Task: estimate the SOGGA result for an orthorhombic BaAg(010) slab (space group Pnma, #62) (d_slab = 4.9 Å) (remark: doubtful: it includes the strain energy of another functional's geometry).
Answer: surface energy γ 0.53 J m⁻²

Task: estimate the DFT-PBEsol result for a neutral V_{Ca} center in orthorhombic CaLaNi4In2 (space group Pmm2, #25) (pure-element reservoirs, 32-atom supercell).
Answer: ΔE_f 2.72 eV